| Formula | Space group | Case | Theory | Volume [Å³ per atom] |
|---|---|---|---|---|
| CaH2InN | P-6m2 | under 3 GPa | vdW-DF-cx | 17 |